Computed values

Task: estimate the PBEsol ΔSCF on r2SCAN+rVV10 geometries result for an N atom (in C2H8N, which has no bond to the surface; bonded to 2 H and 2 C; donating 2 H bonds to O) of reacted HNMe2 (turned into C2H8N (with H from the slab, with no bond to the surface)) on hydroxylated anatase TiO₂(001) surface (4.7 terminal OH/nm²) (0.78 nm⁻² coverage) (remark: the real surface's full reconstruction is left out; other products may be lower).
Answer: binding energy Eb of the nitrogen 1s level with respect to the vacuum level of the surface without adsorbates (calibrated to one measured line) 407.10 eV

Q: What does HSE give for a substitutional C impurity at the O site (CO) in wurtzite ZnO (charge state +4, C relaxed off-center, resembling an interstitial–vacancy pair) (remark: from a small supercell, whose images affect the defect strongly; rough, as an atom is too loosely held to be harmonic; the force constants are rough)?
A: The C self-force constant along the softest principal axis is 1.7 eV/Å², the on-site IFC of C (intermediate axis) is 3.2 eV/Å² and the C self-force constant along the stiffest principal axis is 115 eV/Å².